First-principles data

According to B3LYP-D4/C-PCM with no outer waters, aqueous [Sn(NO3)(H2O)3]⁺ (roughly square pyramidal, singlet, ligand bound by 2 O; ligand, in any protonation state: nitrate) has a distance from Sn to the nearest O donor atom of the ligand of 2.296 Å, a longest bond length from Sn to the ligand's O of 2.892 Å, a shortest Sn–OH2 bond length of 2.323 Å and a longest Sn–O(aqua) distance of 2.473 Å.